crystal	space group	theory	remark	DOS within ~0.4 eV of E$_{F}$ [states/eV per atom]	spin polarisation near the Fermi level [%]
Li2ReO3	R-3c	DFT-PBEsol	not the ground state	0.465	-0.06